Fe2PtNi9 in Cmmm, under uniaxial strain of -1.5% in the [001] direction | PBEsol | magnetic moment 0.95 μB/atom
Fe2Pd3Ni3 in Pmmm | LDA | magnetic moment 1.13 μB/atom
Fe4Co4PtNi in Amm2, under 15 GPa pressure | WC | magnetic moment 1.50 μB/atom
MnH12TeO9 in R3, at 3 GPa | DSH | magnetic moment 0.22 μB/atom